Task: estimate the r²SCAN+rVV10 result for a surface Al atom (bonded to 6 Al, and to F of the adsorbate; 0.3 Å above the adsorbate-free surface's top heavy atom; one of 2 alike) beside the adsorbed product of the step WF6 → WF5* + F* on bare (111)-oriented aluminum surface (coverage 0.91 × 10¹⁴ cm⁻²) (remark: the product may have lower forms).
Answer: minimum Al–Al bond length 2.82 angstrom, longest Al–Al bond length 2.92 angstrom and d(Al–F_ads) 1.86 angstrom